DFT results

With DFT-LDA, we obtain for an ordered TaW$_{0.5}$Mo$_{0.5}$(110) slab [P4mm, #99] (9.0 Å thick layer) (remark: doubtful: it includes the strain energy of another functional's geometry) a surface energy of 3.2 J/m².

Calculations on an Al atom occupying a Sn lattice site (Al$_{\mathrm{Sn}}$) in MnSn$_{2}$SbO$_{8}$ [Cmmm, #65] (1 out of 4) with r2SCAN meta-GGA yield a lattice parameter along the a axis of 6.449 angstrom, a lattice parameter b of 6.613 angstrom, a c of 6.187 angstrom, a mean distance between the dopant and its 6 nearest neighbours of 1.954 angstrom and a relative change in volume per atom of -4.193 %.

Calculations on an O atom occupying a N lattice site (O$_{\mathrm{N}}$) (site 1 of 3) in Hf$_{2}$Zr$_{4}$CN$_{5}$ [Pmmm, #47] (1 out of 20) with SevenNet-l3i5 (machine-learned potential) yield a substitution energy of -1.2 eV.

With r2SCAN meta-GGA, we obtain for a SrPd$_{2}$ZnAl(100) slab [I-4m2, #119] (8.3 Å thick layer) a mean nearest-neighbour distance of 2.629 angstrom, a film thickness t from the outermost nuclear positions of 6.307 angstrom and a shortest nearest-neighbor distance of 2.453 angstrom.

Calculations on a neutral P-on-Al antisite (P$_{\mathrm{Al}}$) (site 2 of 3) in Ga$_{3}$Al$_{3}$PAs$_{5}$ [P1, #1] (24-atom host supercell) with r2SCAN meta-GGA yield an avg. 1NN radial relaxation around the defect (+ outward, − inward) of 0.043 angstrom and a greatest distance moved by any host atom of 0.086 angstrom.

With PET-MAD-S 1.6 (machine-learned potential), we obtain for a LiAgMoO$_{4}$(100) slab [I-4, #82] (7.6 Å thick layer) a surface energy of 0.3 J/m².

With v2-sregTM, we obtain for GdRuSi [P4/nmm, #129] a calculated band gap of 0.0 eV.

Calculations on a neutral Cu-on-Rh antisite (Cu$_{\mathrm{Rh}}$) in RhCu$_{7}$ [Fm-3m, #225] (supercell size: 32 atoms, chemical potential limit: Rh-rich) with HSE06 hybrid DFT (remark: doubtful: it includes the strain energy of another functional's geometry) yield a formation energy E$_{f}$ of -0.1 eV.

Calculations on Ta$_{2}$AlC MAX phase with rMS-RPBEl yield a near-Fermi-level density of states (DOS, window half-width ≈ 0.4 eV) of 0.305 states/eV per atom.

With r2SCAN meta-GGA, we obtain for a neutral Zr-on-Hf antisite (Zr$_{\mathrm{Hf}}$) in HfZr$_{2}$N$_{3}$ [P-6m2, #187] (48-atom host supercell) an avg. 1NN radial relaxation around the defect (+ outward, − inward) of 0.021 angstrom and a greatest distance moved by any host atom of 0.022 angstrom.

With HISS, we obtain for a Zr$_{2}$PdSi$_{2}$(100) slab [Immm, #71] (7.6 Å thick layer) a near-Fermi-level density of states (DOS, window half-width ≈ 0.2 eV) of 0.615 states/eV per atom.

Calculations on a Mo atom occupying a vanadium lattice site (Mo$_{\mathrm{V}}$) in Nb$_{2}$VAu$_{2}$ [I4/mmm, #139] (1 out of 5) with rMGGAC yield a near-Fermi-level density of states (DOS, window half-width ≈ 0.4 eV) of 0.666 states/eV per atom.

Calculations on a neutral Cu interstitial (Cu$_{\mathrm{i}}$) in CaMg$_{2}$S$_{3}$ [P-3m1, #164] (24-atom host supercell) with HSE06 hybrid DFT yield a calculated energy separation between the highest filled and lowest empty states of 0.000 eV.

Calculations on the (101) surface of PdZnIn4 [P4/mmm] (14.8 Å film) with r2SCAN meta-GGA yield a near-Fermi-level density of states (DOS, window half-width ≈ 0.2 eV) of 0.401 states/eV per atom.

With HISS, we obtain for a Zr$_{6}$Ru$_{5}$Pd(001) slab [Immm, #71] (20.7 Å thick layer) a near-Fermi-level density of states (DOS, window half-width ≈ 0.2 eV) of 0.513 states/eV per atom.

With r2SCAN+rVV10, we obtain for an Al atom occupying a Fe lattice site (Al$_{\mathrm{Fe}}$) in Fe$_{2}$Si$_{3}$ [P-3m1, #164] (1 out of 18) a substitution energy of 0.7 eV.

Calculations on Ge substituting for As (8-fold site) in Ca6As3O2 [Fmmm] (1 in 9) with PET-OMat-S (machine-learned potential) yield a substitution energy of 2.0 eV.

With r2SCAN+SOC, we obtain for Mg substituting for In in SrScPt2In [I-4m2] (1 in 5) a near-Fermi-level density of states (DOS, window half-width ≈ 0.4 eV) of 0.576 states/eV per atom.

With DFT-LDA, we obtain for a VMo(001) slab [P4/nmm, #129] (12.2 Å thick layer) an E$_{vac}$ − E$_{F}$ of 4.4 eV.

With r2SCAN meta-GGA, we obtain for a PdSn(10-10) slab [P6$_{3}$/mmc, #194] (10.6 Å thick layer) a near-Fermi-level density of states (DOS, window half-width ≈ 0.2 eV) of 0.475 states/eV per atom.

Calculations on a Mg$_{2}$Cd$_{2}$S$_{3}$Te(11-20) slab [R3m, #160] (8.4 Å thick layer) with DFT (PBEsol) yield a CBM depth below vacuum of 4.0 eV.

With DFT (PBEsol), we obtain for ZrTa$_{2}$WC$_{4}$ [I-4m2, #119] a bulk modulus K of 327 GPa.

Calculations on a neutral As vacancy in Ta4InC2As [P-6m2] (32-atom cell, from the pure elements) with r2SCAN-L (remark: doubtful: it includes the strain energy of another functional's geometry) yield a formation energy E$_{f}$ of 1.9 eV.

Calculations on an ordered CdS$_{0.4}$Se$_{0.6}$(100) slab [Imm2, #44] (4.2 Å thick layer) with DFT-LDA (remark: doubtful: it includes the strain energy of another functional's geometry) yield a surface energy of 0.5 J/m².

With HSE06 hybrid DFT, we obtain for a La$_{2}$NiSb(010) slab [Pnma, #62] (6.7 Å thick layer) a near-Fermi-level density of states (DOS, window half-width ≈ 0.2 eV) of 0.570 states/eV per atom.

With PET-OMat-S (machine-learned potential), we obtain for CuCoSnSe$_{4}$ [Imma, #74] an atomic volume of 21 Å3/atom.

With r2SCAN+SOC, we obtain for a ZrTa$_{3}$Al$_{2}$C$_{2}$(11-20) slab [P3m1, #156] (7.8 Å thick layer) (remark: doubtful: it includes the strain energy of another functional's geometry) a surface energy of 2.7 J/m².

Calculations on a Cu$_{2}$HgGeS$_{2}$Te$_{2}$(110) slab [Fmm2, #42] (11.6 Å thick layer) with SG4 yield a valence band maximum below the vacuum level of 5.1 eV.

Calculations on a 2D form of LiSnBr$_{3}$ [Cmc2$_{1}$, #36] (1-layer slab) with r2SCAN+rVV10 yield a valence band maximum below the vacuum level of 6.6 eV.

Calculations on a neutral F monovacancy (V$_{\mathrm{F}}$) (site 1 of 6) in a sheet of CaSb$_{2}$F$_{12}$ (30-atom host supercell) with DFT (PBEsol) yield a net magnetic moment of the simulation cell (spin only) of 1 Bohr magnetons and a highest spin magnetic moment among all atomic sites of 0.144 Bohr magnetons.

With r2SCAN meta-GGA, we obtain for the (100) surface of LaRh2P2 [I4/mmm] (4.1 Å film) a surface energy of 1.5 J/m².

With PBEsol+DMFT, we obtain for a Bi atom occupying a Se lattice site (Bi$_{\mathrm{Se}}$) (next to 1 Mo and 2 V) in MoVSe$_{4}$ [Pmma, #51] (1 out of 16) a largest lasting magnetic moment of any d shell in the paramagnetic regime of 0.787 Bohr magnetons and a largest instantaneous d-electron local moment of 1.992 Bohr magnetons.